Simulation summary

Compound  Symmetry  System  Method  Remark  Result
MgLaSn  P4/nmm  neutral Mg antisite on the Sn site, 24-atom cell  optB88-vdW  -  electronic density of states near the Fermi level (within about 0.4 eV) 0.786 states/eV per atom
Zr3TiAu4In8  I4/mmm  -  r²SCAN  -  electronic density of states near the Fermi level (within about 0.4 eV) 0.433 states/eV per atom; energy relative to the composition-weighted average of TiAuIn2 and ZrAuIn2 in their P4/mmm forms 4.117 meV/atom
HfFe5  F-43m  substitutional Ti impurity at the Hf site, 1 in 4  r²SCAN  doubtful  electronic density of states near the Fermi level (within about 0.4 eV) 0.442 states/eV per atom; near-EF spin polarization -23.67 %; total magnetic moment per cell 45.86 μ_B; highest spin moment of any atom 3.006 μ_B
Ta3Ir  Pm-3n  -  vdW-DF-C09  -  electronic density of states near the Fermi level (within about 0.4 eV) 0.569 states/eV per atom
Ti2InN MAX phase  -  substitutional Ag impurity at the Ti site, 1 in 16  SCAN+rVV10  -  electronic density of states near the Fermi level (within about 0.4 eV) 0.478 states/eV per atom
Fr3As  P63/mmc  neutral H interstitial, 24-atom cell  HISS  doubtful  electronic density of states near the Fermi level (within about 0.4 eV) 0.834 states/eV per atom
Ca2Ni3GaGe4  P-4m2  -  vdW-DF3-opt2  -  electronic density of states near the Fermi level (within about 0.4 eV) 0.461 states/eV per atom
Ti5In2  C2/m  neutral H interstitial, 28-atom cell  r2SCAN+D3(BJ)-ATM+SOC  -  electronic density of states near the Fermi level (within about 0.4 eV) 0.968 states/eV per atom
RhPt3Pd3  R-3  neutral Rh vacancy, 28-atom cell  r²SCAN  -  electronic density of states near the Fermi level (within about 0.4 eV) 1.472 states/eV per atom
gamma-molybdenum monocarbide  -  substitutional Ga impurity at the Mo site, 1 in 18  HSE  -  electronic density of states near the Fermi level (within about 0.4 eV) 0.201 states/eV per atom
niobium diselenide  P63/mmc  -  HSE06+D3(BJ)  -  electronic density of states near the Fermi level (within about 0.4 eV) 0.480 states/eV per atom
Mg2Mo3O8  P63mc  substitutional Sc impurity at the Mo site, 1 in 6  vdW-DF2  doubtful: a label or description may not fit the structure that was computed  electronic density of states near the Fermi level (within about 0.4 eV) 0.175 states/eV per atom
Ca3TlN  Pm-3m  neutral Ca self-interstitial, 40-atom cell  HSE  -  electronic density of states near the Fermi level (within about 0.4 eV) 0.524 states/eV per atom
monoclinic V6C5  C2/m  neutral C vacancy (site 1 of 3), 33-atom cell  vdW-DF-cx  -  electronic density of states near the Fermi level (within about 0.4 eV) 0.519 states/eV per atom
PtCu5  Cm  neutral Cu-on-Pt antisite, 36-atom cell  r²SCAN  -  electronic density of states near the Fermi level (within about 0.4 eV) 0.344 states/eV per atom
La6AgGa  C2/m  substitutional Pt impurity at the Ag site, 1 in 4  HSE03  -  electronic density of states near the Fermi level (within about 0.4 eV) 1.092 states/eV per atom